{"formula": "rhombohedral InSb3Te6", "sg": "R3m, No. 160", "xc": "r2SCAN", "near-Fermi-level density of states (DOS, window half-width ≈ 0.4 eV) [states/eV per atom]": 0.121}